Computed values

At the HSE06 on r2SCAN geometries level, AlN (space group P63mc, no. 186) (WZ, [2-1-13] tension, other σ_ij = 0) (remark: the same calculation in r2SCAN missed its lab check) shows an ideal tensile strength estimated at the r2SCAN peak strain of 46.6 GPa.
At the DFT-PBEsol level, Mo (space group Im-3m, no. 229) (stretched along [111], otherwise unconstrained) (remark: the same calculation in r2SCAN missed its lab check; in r2SCAN an instability sets in before the peak) shows a theoretical tensile strength, taken at the first true-stress peak of 32.0 GPa.